Computed values

At the transition-state theory on RPBE//r²SCAN+rVV10 level, the reaction O-AlMe2* → O-Al(CH2)* + CH4 (hydrogen transfer between ligands; following O-H* + AlMe3 → O-AlMe2* + CH4; the grafted Al is bonded to one O and one OH of the surface) on α-phase Al₂O₃(0001) surface after hydroxylation, with an areal density of bridging OH of 15.3 nm⁻² (1.37 nm² cell) (remark: not checked against measurements; a lower path may exist) shows a base-10 logarithm of the barrier-crossing rate constant in s⁻¹ at 100 °C of -24.6, a base-10 logarithm of the barrier-crossing rate constant in s⁻¹ at 200 °C of -16.7, a base-10 logarithm of the barrier-crossing rate constant in s⁻¹ at 300 °C of -11.5 and a base-10 logarithm of the barrier-crossing rate constant in s⁻¹ at 400 °C of -7.9.

According to transition-state theory on ωB97M-V//r²SCAN+rVV10, the reaction O-H* + SiMe3(OEt) → O-SiMe3* + EtOH (first ligand exchange) on α-cristobalite SiO2(101) with 4.9 single silanols per nm² (1.63 nm² cell) (remark: r2SCAN+rVV10 missed its lab check on barriers) has a log10 k (s⁻¹) for barrier crossing from the adsorbed state, 100 °C of -5.8, a log10 k (s⁻¹) for barrier crossing from the adsorbed state, 200 °C of -2.2, a log10 k (s⁻¹) for barrier crossing from the adsorbed state, 300 °C of 0.2 and a log10 k (s⁻¹) for barrier crossing from the adsorbed state, 400 °C of 1.8.

According to transition-state theory on r²SCAN+rVV10, the etch step *Cu + *I → CuI(g) (the Cu is an adatom, and takes I from the terrace) on Cu(111) with a terrace I density of 1.1 per nm² (0.88 nm² cell) (remark: not checked against measurements; a higher saddle may lie on the way; the products lie above the transition state) has a log10 of the first-order rate constant k (s⁻¹) for crossing the barrier at 25 °C of 11.5, a log10 of the first-order rate constant k (s⁻¹) for crossing the barrier at 250 °C of 11.8 and a log10 of the first-order rate constant k (s⁻¹) for crossing the barrier at 600 °C of 12.0.

At the transition-state theory on ωB97M-V//r²SCAN+rVV10 level, the reaction Si2H6(g) → SiH3* + SiH3* (dissociative adsorption) at the two atoms of one dimer (bare Ge and bare Ge) on otherwise H-terminated Si(001)-(2×1) (2.36 nm² cell) (remark: r2SCAN+rVV10 missed its lab check on barriers) shows a log10 k (s⁻¹) for barrier crossing from the adsorbed state, 800 °C of 7.7 and a log10 k (s⁻¹) for barrier crossing from the adsorbed state, 1000 °C of 8.4.

According to transition-state theory on HSE06-D3(BJ)//r²SCAN+rVV10, the reaction P (second layer) + Ge (top layer) → P (top layer) + Ge (second layer) (direct exchange between the top two layers; the two bonded atoms swap places directly, with no adatom or vacancy to help) on clean Si(001)-2×1 terminated by a monolayer of Ge (2.36 nm² cell) (remark: not checked against measurements; its electronic state is in doubt) has a base-10 logarithm of the barrier-crossing rate constant in s⁻¹ at 400 °C of -2.4, a base-10 logarithm of the barrier-crossing rate constant in s⁻¹ at 600 °C of 1.2, a base-10 logarithm of the barrier-crossing rate constant in s⁻¹ at 800 °C of 3.5 and a base-10 logarithm of the barrier-crossing rate constant in s⁻¹ at 1000 °C of 5.0.

According to transition-state theory on ωB97M-V//r²SCAN+rVV10 with a CCSD(T) cluster correction, the reaction Si3H8(g) + H* → SiH3* + Si2H6(g) (exchange with a surface group; the molecule's Si atom gives one of its own H atoms to the leaving group, and takes the surface's) at a surface Si atom at a step's edge on hydrogen-covered silicon (001)-2×1 surface containing nonrebonded SB steps (4.73 nm² cell) (remark: not checked against measurements) has a log10 k (s⁻¹) for barrier crossing from the adsorbed state, 800 °C of 4.2 and a log10 k (s⁻¹) for barrier crossing from the adsorbed state, 1000 °C of 5.5.

At the transition-state theory on RPBE//r²SCAN+rVV10 level, the reaction BCl2* → BCl* + Cl* (decomposition of an adsorbed fragment; the group's Cl moves to a surface Ge atom that is two bonds from its site, and its B atom bonds to a surface Ge atom that is two bonds from its site) at the two atoms of one dimer (Ge-BCl2 and Ge-Cl) on Ge(001)-(2×1), bare except at the reaction site (2.56 nm² cell) (remark: r2SCAN+rVV10 missed its lab check on barriers) shows a base-10 logarithm of the barrier-crossing rate constant in s⁻¹ at 300 °C of 1.8, a base-10 logarithm of the barrier-crossing rate constant in s⁻¹ at 400 °C of 3.4 and a base-10 logarithm of the barrier-crossing rate constant in s⁻¹ at 500 °C of 4.6.

At the transition-state theory on rev-vdW-DF2//r²SCAN+rVV10 level, the reaction Zn (adatom) + In (top layer) → Zn (top layer) + In (adatom) (an adatom's exchange into the top layer) on clean InN(10-10) (1.61 nm² cell) (remark: not checked against measurements) shows a base-10 logarithm of the barrier-crossing rate constant in s⁻¹ at 400 °C of 6.2, a base-10 logarithm of the barrier-crossing rate constant in s⁻¹ at 550 °C of 7.4 and a base-10 logarithm of the barrier-crossing rate constant in s⁻¹ at 700 °C of 8.3.

According to transition-state theory on r²SCAN+rVV10, the etch step *PtCl3 + *Cl → PtCl4(g) (the Pt is an adatom, and takes Cl from the terrace) on Pt(111) with a terrace Cl density of 5.6 per nm² (1.07 nm² cell) (remark: not checked against measurements; a higher saddle may lie on the way; its electronic state is in doubt; the products lie above the transition state) has a log10 of the first-order rate constant k (s⁻¹) for crossing the barrier at 25 °C of 3.3, a log10 of the first-order rate constant k (s⁻¹) for crossing the barrier at 250 °C of 7.3 and a log10 of the first-order rate constant k (s⁻¹) for crossing the barrier at 600 °C of 9.4.

According to transition-state theory on rev-vdW-DF2//r²SCAN+rVV10, the reaction Ru(chd)(CO)3 → Ru(chd)(CO)2* + CO (neutral ligand's displacement; chd = 1,3-cyclohexadiene) on β-Si₃N₄(0001), surface coverage 6.0 NH₂ nm⁻² and 6.0 NH nm⁻² (1.50 nm² cell) (remark: not checked against measurements; a lower path may exist) has a log10 k (s⁻¹) for barrier crossing from the adsorbed state, 100 °C of -7.3, a log10 k (s⁻¹) for barrier crossing from the adsorbed state, 200 °C of -2.9, a log10 k (s⁻¹) for barrier crossing from the adsorbed state, 300 °C of -0.1 and a log10 k (s⁻¹) for barrier crossing from the adsorbed state, 400 °C of 1.9.

According to transition-state theory on rev-vdW-DF2//r²SCAN+rVV10, the reaction HfCl4 → HfCl3* + Cl* (dissociative adsorption) on bare Ru(0001) surface (1.01 nm² cell) (remark: r2SCAN+rVV10 missed its lab check on barriers) has a log10 k (s⁻¹) for barrier crossing from the adsorbed state, 100 °C of 12.0, a log10 k (s⁻¹) for barrier crossing from the adsorbed state, 200 °C of 12.1, a log10 k (s⁻¹) for barrier crossing from the adsorbed state, 300 °C of 12.2 and a log10 k (s⁻¹) for barrier crossing from the adsorbed state, 400 °C of 12.2.

According to transition-state theory on ωB97M-V//r²SCAN+rVV10, the reaction O-H* + AlMe3 → O-AlMe2* + CH4 (first ligand exchange) on amorphous Ta2O5 with 4.7 OH per nm² (1.27 nm² cell) (remark: r2SCAN+rVV10 missed its lab check on barriers; one patch of a glass that a learned potential made) has a log10 k (s⁻¹) for barrier crossing from the adsorbed state, 100 °C of 7.6, a log10 k (s⁻¹) for barrier crossing from the adsorbed state, 200 °C of 8.6, a log10 k (s⁻¹) for barrier crossing from the adsorbed state, 300 °C of 9.2 and a log10 k (s⁻¹) for barrier crossing from the adsorbed state, 400 °C of 9.6.